Calculated properties

Within r2SCAN, monoclinic La₄SbP₂Te (#10) is found to have an elastic Debye temperature of 272.2 K. Within PBEsol, monoclinic Y₃Te₂Se₂ (#12) is found to have an elastic Debye temperature of 248.7 K. Within PBEsol, cubic CoIrMnGe (#216) is found to have an elastic Debye temperature of 354.1 K. Within PBEsol, orthorhombic Ga₅Sb₂AsS₃ (#25) is found to have an elastic Debye temperature of 242.7 K. orthorhombic MgCa₂O₃ (#71) was studied in HSE06, where its elastic Debye temperature equals 711.9 K. Within LDA, orthorhombic SiGe (#51) is found to have an elastic Debye temperature of 445.2 K. trigonal Sc₂O (#164) was studied in PBEsol, where its elastic Debye temperature equals 463.2 K. Within vdW-DF2, orthorhombic LiO₂Cl (#63) is found to have an elastic Debye temperature of 350.0 K.